Calculations on tetragonal NbAu [P4/mmm, no. 123] with PET-OMat-S (machine-learned potential) yield a bulk modulus B of 174 GPa.

Calculations on orthorhombic Hf4CN3 [Pmmm, no. 47] with PET-OMat-S (machine-learned potential) yield a bulk modulus B of 251 GPa.

With rVV10, we obtain for trigonal TaReS3Se [P3m1, no. 156] a bulk modulus B of 54 GPa.

Calculations on Zr2VAl3 [R-3m] with hybrid DFT (HSE06) yield a bulk modulus B of 115 GPa.

With SevenNet-l3i5 (machine-learned potential), we obtain for tetragonal SrAuZnSi2 [I-4m2, no. 119] a bulk modulus B of 74 GPa.

Calculations on cubic TiAg3Se4 [P-43m, no. 215] with DFT (PBEsol) yield a bulk modulus B of 25 GPa.

With DFT (PBEsol), we obtain for tetragonal HfGaAl2 [I4/mmm, no. 139] a bulk modulus B of 114 GPa.

Calculations on rhombohedral Zr2Mo3Al [R-3m, no. 166] with SevenNet-0 (machine-learned potential) yield a bulk modulus B of 166 GPa.